First-principles data

ZnAs2O4 (zinc metaarsenite) (space group P2_1/c), point defect As(Zn), in the growth that favours it most by r2SCAN+rVV10 with HSE06 band edges (remark: further charges may be stable) => formation energy E_f of the defect with charge +1 for a Fermi level at the top of the valence band -0.63 eV, formation energy E_f of the defect with charge 0 for a Fermi level at the top of the valence band 2.38 eV, formation energy E_f of the defect with charge -1 for a Fermi level at the top of the valence band 5.71 eV
InAs (indium arsenide), point defect Bi(In), in the growth that favours it most by r2SCAN+rVV10 with HSE06 band edges (remark: further charges may be stable) => formation energy E_f of the defect with charge +2 for a Fermi level at the top of the valence band 0.66 eV, formation energy E_f of the defect with charge +1 for a Fermi level at the top of the valence band 0.69 eV
YZnPO (space group R-3m), point defect V(O), in the growth that favours it most by r2SCAN with HSE06 band edges (remark: further charges may be stable) => formation energy E_f of the defect with charge +2 for a Fermi level at the top of the valence band 0.66 eV, formation energy E_f of the defect with charge +1 for a Fermi level at the top of the valence band 0.99 eV, formation energy E_f of the defect with charge 0 for a Fermi level at the top of the valence band 1.95 eV
Ca3SiO (space group Imma), V on Ca's site, site 8g at 0.25 0.52 0.25, in the growth that favours it most by r2SCAN with HSE06 band edges => formation energy E_f of the defect with charge +2 for a Fermi level at the top of the valence band 2.83 eV, formation energy E_f of the defect with charge 0 for a Fermi level at the top of the valence band 1.92 eV, formation energy E_f of the defect with charge -1 for a Fermi level at the top of the valence band 2.91 eV
BaSF (space group C2/m), point defect O(F), in the growth that favours it most by r2SCAN with HSE06 band edges (remark: further charges may be stable) => formation energy E_f of the defect with charge 0 for a Fermi level at the top of the valence band 1.93 eV, formation energy E_f of the defect with charge -1 for a Fermi level at the top of the valence band 2.89 eV
MgP2O6 (magnesium metaphosphate) (space group C2/c), point defect Cl(O), site 8f at 0.03 0.38 0.4, in the growth that favours it most by r2SCAN with HSE06 band edges => formation energy E_f of the defect with charge +1 for a Fermi level at the top of the valence band -1.93 eV, formation energy E_f of the defect with charge 0 for a Fermi level at the top of the valence band 3.27 eV, formation energy E_f of the defect with charge -1 for a Fermi level at the top of the valence band 8.20 eV
10H-zinc sulfide, point defect V(S), site 2a at 0 0 0.28, in the growth that favours it most by r2SCAN with HSE06 band edges => formation energy E_f of the defect with charge +2 for a Fermi level at the top of the valence band -1.24 eV, formation energy E_f of the defect with charge +1 for a Fermi level at the top of the valence band 0.77 eV, formation energy E_f of the defect with charge 0 for a Fermi level at the top of the valence band 2.03 eV, formation energy E_f of the defect with charge -1 for a Fermi level at the top of the valence band 4.94 eV, formation energy E_f of the defect with charge -2 for a Fermi level at the top of the valence band 7.92 eV
Zn2Si2AsP3 (space group C2), Al on Zn's site, in the growth that favours it most by r2SCAN with HSE06 band edges => formation energy E_f of the defect with charge +1 for a Fermi level at the top of the valence band -0.68 eV, formation energy E_f of the defect with charge 0 for a Fermi level at the top of the valence band 1.18 eV